DFT results

VLa2ZnO6 in R-3, No. 148 by HSE → crystallographic density Dx 6.789 g/cc, mean nearest-neighbour (NN) spacing 2.030 Å, lattice constant a 5.599 Å, c 13.25 Å, mean distance d_avg of the 6 nearest atoms from the Zn site 2.081 Å